Computed values

1. monoclinic HfO2 (P21/c), Al on Hf's site next to Nb on Hf's site, charge -1, spin 1/2, about C1 symmetry, nucleus: Hf with 7 O at 2.04 to 2.26 Å, 3.47 Å from the atom with the most spin: PBEsol on HSE06 geometries (remark: hardly checked against measurements for such a metal; the isotropic part lacks core polarization) isotropic ¹⁷⁷Hf hyperfine coupling a 8.91 MHz, axial ¹⁷⁷Hf hyperfine coupling b (A∥ = a + 2b) -0.18 MHz